First-principles data

The (0001) surface of Ti3Pt2C2 [R-3m] was studied in RPBE (remark: on (0001), O next to Pt, H to Pt and Ti), where its RPBE dissociative adsorption energy of H2O (adjacent fragments) equals 1.15 eV.
Within RPBE, the (0 1 0) facet of orthorhombic iron aluminum boride (Fe6AlB6) [Cmmm, No. 65] (remark: on (010), next to Al) is found to have a RPBE dissociative adsorption energy of H2O (adjacent fragments) of -1.18 eV.
The (0001) facet of rhombohedral zirconium gold carbide (Zr3Au2C2) [R-3m, No. 166] was studied in RPBE (remark: on (0001), O next to Au, H to Au and Zr), where its RPBE dissociative adsorption energy of H2O (adjacent fragments) equals 0.85 eV.
Within RPBE, the (110) surface of Ni2ZnAl [Fm-3m] (remark: on (110), O next to Al and Ni, H to Ni) is found to have a RPBE dissociative adsorption energy of H2O (adjacent fragments) of -0.64 eV.